monoclinic WTlOI₂Br₂ [C2/m, No. 12] by r2SCAN meta-GGA (remark: doubtful: it includes the strain energy of another functional's geometry) => energy of mixing from WTlOBr4 and WTlOI4 in the C2/m structure 1.069 meV/atom